Calculated properties

## CuPtNiGa (space group F-43m, No. 216)
MACE-MPA-0 (machine-learned potential) results
elastic modulus C11: 159.6 GPa
elastic modulus C12: 180.6 GPa
elastic modulus C44: 70.07 GPa

## ordered As0.5P1.5Ga0.5Al0.5 (space group P3m1, No. 156)
PET-OMat-S (machine-learned potential) results
elastic modulus C11: 94.27 GPa
elastic modulus C12: 55.72 GPa
elastic modulus C13: 32.48 GPa
elastic modulus C33: 89.69 GPa
elastic modulus C44: -23.19 GPa

## PtTi (space group Pm-3m, No. 221), keeping the CoTi lattice
EAM (force field) results
elastic modulus C11: 237.8 GPa
elastic modulus C12: 287.3 GPa
elastic modulus C44: 103.9 GPa

## Cu2O (space group Pn-3m, No. 224)
AM05 results
elastic modulus C11: 124.6 GPa
elastic modulus C12: 120.0 GPa
elastic modulus C44: -6.93 GPa
experiment: C11 121 GPa, C12 105 GPa, C44 10.9 GPa (cubic)

## TiO2 (space group Fm-3m, No. 225), keeping the HfO2 lattice
PBE results
elastic modulus C11: 395.1 GPa
elastic modulus C12: -9.95 GPa
elastic modulus C44: -0.94 GPa

## AuAg2Sn (space group Fm-3m, No. 225)
PBEsol results
remark: doubtful: the cell is unstable against strain in DFT
elastic modulus C11: 96.08 GPa
elastic modulus C12: 112.8 GPa
elastic modulus C44: 41.57 GPa

## ordered Ca0.5Sr0.5ZrO3 (space group P4/mmm, No. 123)
MACE-MPA-0 (machine-learned potential) results
elastic modulus C11: 319.0 GPa
elastic modulus C12: 80.90 GPa
elastic modulus C13: 77.76 GPa
elastic modulus C33: 322.0 GPa
elastic modulus C44: -5.69 GPa

## CuBiAsCl (space group P3m1)
PET-MAD-S 1.6+D3(BJ) (machine-learned potential) results
elastic modulus C11: 61.32 GPa
elastic modulus C12: 24.12 GPa
elastic modulus C13: 7.43 GPa
elastic modulus C33: 37.60 GPa
elastic modulus C44: -9.69 GPa

## ZnTeO4 (space group F-43m)
PBE results
elastic modulus C11: 57.05 GPa
elastic modulus C12: 54.09 GPa
elastic modulus C44: 0.19 GPa

## Ni (space group Im-3m)
PET-OMat-S (machine-learned potential) results
remark: doubtful: the cell is unstable against strain in DFT
elastic modulus C11: 155.7 GPa
elastic modulus C12: 221.9 GPa
elastic modulus C44: 156.6 GPa

## MgGeSi2N4 (space group I-4, No. 82)
PET-OMat-S (machine-learned potential) results
elastic modulus C11: 255.8 GPa
elastic modulus C12: 101.7 GPa
elastic modulus C13: 135.1 GPa
elastic modulus C33: 149.9 GPa
elastic modulus C44: -373.8 GPa

## In2CuSn (space group Fm-3m, No. 225), keeping the Ag2CuSn lattice
MACE-MPA-0 (machine-learned potential) results
elastic modulus C11: 166.4 GPa
elastic modulus C12: 194.5 GPa
elastic modulus C44: -2.77 GPa